Within binary-encounter-Bethe (BEB) theory on Hartree-Fock orbitals with an ωB97M-V threshold, gaseous PbCl4 (name: lead tetrachloride) (remark: this method missed its lab check; too low, as an outer core shell is left out) is found to have a peak total electron-impact ionization cross section of 15.3 Å².

Within binary-encounter-Bethe (BEB) theory on G0W0 levels//ωB97X-D3(BJ), gaseous W(NMe2) (name: (dimethylamido)tungsten) (remark: not checked against measurements) is found to have a peak total electron-impact ionization cross section of 16.5 Å² and an electron energy at the peak of the ionization cross section of 62 eV.

Within binary-encounter-Bethe (BEB) theory on G0W0 levels//ωB97X-D3(BJ), gaseous pyrrolidine (remark: this method missed its lab check) is found to have a peak total electron-impact ionization cross section of 13.7 Å².

gaseous SbMe2(NEtMe) (name: (ethylmethylamido)dimethylantimony) was studied in binary-encounter-Bethe (BEB) theory on G0W0 levels//ωB97X-D3(BJ) (remark: this method missed its lab check), where its peak total electron-impact ionization cross section equals 23.2 Å².

Within binary-encounter-Bethe (BEB) theory on G0W0 levels//ωB97X-D3(BJ), gaseous ZnH(NiPr2) (name: (diisopropylamido)hydridozinc) (remark: this method missed its lab check) is found to have a peak total electron-impact ionization cross section of 23.1 Å².

gaseous SnH2(CF3) (name: dihydrido(trifluoromethyl)tin) was studied in binary-encounter-Bethe (BEB) theory on G0W0 levels//ωB97X-D3(BJ) (remark: this method missed its lab check), where its peak total electron-impact ionization cross section equals 9.53 Å².

Within binary-encounter-Bethe (BEB) theory on G0W0 levels//ωB97X-D3(BJ), gaseous Mo(iPrCp)H (name: hydrido(isopropylcyclopentadienyl)molybdenum) (remark: not checked against measurements; a ground state's spin is unsure) is found to have a peak total electron-impact ionization cross section of 28.3 Å² and an electron energy at the peak of the ionization cross section of 68 eV.

gaseous PHCl (name: chlorohydridophosphorus) was studied in binary-encounter-Bethe (BEB) theory on G0W0 levels//ωB97X-D3(BJ) (remark: this method missed its lab check), where its peak total electron-impact ionization cross section equals 7.63 Å².

Within binary-encounter-Bethe (BEB) theory on G0W0 levels//ωB97X-D3(BJ), gaseous BMe3(AsH3) (name: (arsine)trimethylboron) (remark: this method missed its lab check) is found to have a peak total electron-impact ionization cross section of 17.4 Å².

gaseous SbEt2 (name: diethylantimony) was studied in binary-encounter-Bethe (BEB) theory on G0W0 levels//ωB97X-D3(BJ) (remark: this method missed its lab check), where its peak total electron-impact ionization cross section equals 17.7 Å².

Within binary-encounter-Bethe (BEB) theory on Hartree-Fock orbitals with an ωB97M-V threshold, gaseous AlCl3(PH3) (name: trichloro(phosphine)aluminium) (remark: this method missed its lab check) is found to have a peak total electron-impact ionization cross section of 16.3 Å².

gaseous SnBrI2 (name: bromodiiodotin) was studied in binary-encounter-Bethe (BEB) theory on Hartree-Fock orbitals with an ωB97M-V threshold (remark: this method missed its lab check), where its peak total electron-impact ionization cross section equals 17.9 Å².